Simulation summary

- lithium europium sulfide Li2EuS2 (space group No. 164), U: 5, valence: 2: r2SCAN+U, with Eu²⁺ and U = 5 eV energy position of the topmost occupied 4f state from r²SCAN+U 0.9 eV, position of the lowest unoccupied 4f level (r2SCAN+U) 11.2 eV
- lanthanum gadolinium actinium oxide La2GdAcO6 (space group No. 6), U: 5, valence: 3: r2SCAN+U, with Gd³⁺ and U = 5 eV energy position of the topmost occupied 4f state from r²SCAN+U -5.0 eV, position of the lowest unoccupied 4f level (r2SCAN+U) 6.8 eV